Task: estimate the PBEsol on HSE06 geometries result for Ti-site vanadium in rutile titania (space group P4$_{2}$/mnm, tetragonal) (charge -1, spin 1, about D2h symmetry, nucleus: Ti with 6 O at 1.92 to 2.02 Å, 3.54 Å from the atom with the most spin, mean of 4 alike) (remark: hardly checked against measurements for such a metal).
Answer: A$_{iso}$(⁴⁷Ti) -0.52 MHz and A$_{dip}$(⁴⁷Ti) (A∥ = A$_{iso}$ + 2A_dip) -0.32 MHz

Task: estimate the DFT-HSE06 result for the Ti–Si complex (TiSi–SiC) in 4H-silicon carbide (space group P6$_{3}$mc, hexagonal) (4H polytype, charge +1, spin 1/2, on the quasi-cubic site of C and the quasi-cubic site of Si, about C3v symmetry, nucleus: Ti with 4 C at 1.97 to 2.16 Å and 4 Si at 2.49 to 2.57 Å, part of the defect, 2.49 Å from the atom with the most spin) (remark: transition-metal guests' couplings missed their lab check; much of the isotropic part may be the PAW potential's error; the orbital term is left out, and may be large).
Answer: A$_{iso}$(⁴⁷Ti) 5.09 MHz